Calculated properties

compound & space group & system & theory & result & experiment \\
\hline
SnPtS2Se2 & P2/m & - & MACE-MPA-0+D3(BJ) (machine-learned potential) & formation energy -0.46 eV/atom & - \\
anatase IrO2 & I41/amd & (110) surface, 4.1 Å film & LDA & density of states within about 0.2 eV of the Fermi level 0.881 states/eV per atom & - \\
Ga6N5P & P31m & - & MACE-MPA-0 (machine-learned potential) & shear modulus (Hill average) 70.48 GPa; Young's modulus (Hill average) 175.5 GPa; highest zone-centre vibration of the computed cell 524.7 cm⁻¹; energy of mixing from GaN and GaP in the P63mc structure 152.4 meV/atom; Poisson's ratio (Hill average) 0.245; Vickers hardness (empirical estimate) 10.64 GPa & - \\
Bi2Te2Se & R-3m & - & PBE+D3(BJ) & volume 31.5 Å³/atom & - \\
AsIn6P2Sb3 & Pmm2 & - & HSE06+D4 & computed band gap 0.25 eV & - \\
Hf2O8TiV & Pm & - & TPSS & largest spin moment on one atom 0.942 μB & - \\
BN & P-6m2 & sheet, 3 layers & HSE03 & electron affinity 0.97 eV & BN (cubic, F-43m): electron affinity -0.3 eV \\
InLiO & P4/mmm & - & GGA-PBE & density of states within about 0.2 eV of the Fermi level 0.160 states/eV per atom; mean Fermi velocity 7.453 10⁵ m/s & - \\
TiMoS2Se2 & P3m1 & neutral Mo vacancy, 24-atom cell & PBE+D3(BJ) & mean outward shift of the defect site's first shell of neighbours 0.027 Å; largest shift of a host atom 0.437 Å & - \\
Cd3S2Se(11-20) surface & P-3m1 & 3.9 Å film & GGA-PBEsol & ionization potential 5.32 eV & - \\
Pt3S4Se2 & - & 2D sheet & r²SCAN & electron affinity 4.55 eV & - \\
Hf2O8SnZr & Pmmm & neutral vacancy on the Hf sublattice (VHf) (site 2 of 2), 24-atom cell & r²SCAN+rVV10 & net spin moment of the cell 4 μB; largest spin moment on one atom 0.649 μB & - \\